DFT results

| formula | system | theory | remark | result |
|---|---|---|---|---|
| the reaction Co(CH3NC(CH2)NCH3)(Me-amd)* → Co(Me-amd)* + CH3NC(CH2)NCH3* on Si-terminated CoSi2(111) | Me-amd: N,N'-dimethylacetamidinate | rev-vdW-DF2 | the barrier may be too low, as DFT didn't follow the whole path | r(Co···N) of the scissile bond in the transition structure 2.73 Å; magnitude of the imaginary vibrational wavenumber at the saddle point, slab kept rigid 75 1/cm; net Bader charge of the adsorbate at the transition state -1.33 e; ΔZPE‡ (forward) -0.09 eV |
| the reaction Co(Me-amd)* + H* → Co* + HMe-amd* on Co(0001) | HMe-amd: N,N'-dimethylacetamidine, Me-amd: N,N'-dimethylacetamidinate | rev-vdW-DF2 | the saddle is only one stage's, and another may be higher; DFT didn't follow the whole path | r(Co···N) of the scissile bond in the transition structure 1.97 Å; N···H distance in the TS geometry (bond making) 1.55 Å; magnitude of the imaginary vibrational wavenumber at the saddle point, slab kept rigid 1070 1/cm; net Bader charge of the adsorbate at the transition state -0.45 e; ΔZPE‡ (forward) -0.15 eV |
| reaction Co(CH₃CH(CH₃)NCHCHNC(CH₃)CH₃)* → Co* + CH₃CH(CH₃)NCHCHNC(CH₃)CH₃* on Al/Co-terminated CoAl(110) | - | rev-vdW-DF2 | the saddle has no imaginary mode on a rigid slab; the program warned about an electronic state | r(Co···N) of the scissile bond in the transition structure 2.67 Å; net Bader charge of the adsorbate at the transition state -1.71 e; ΔZPE‡ (forward) -0.05 eV |